Simulation summary

Si2Ge2H, sheet by r²SCAN -> CBM depth below vacuum 3.56 eV
In2AlAs2Sb in P3m1, (11-20) surface, 8.6 Å film by PBE -> CBM depth below vacuum 3.89 eV
GeS2-II, (110) facet, slab thickness = 5.9 Å by HSE06 -> CBM depth below vacuum 4.29 eV
orthorhombic MgGeN2 in Pna21, (010) surface, 6.6 Å film by PBEsol -> CBM depth below vacuum 3.44 eV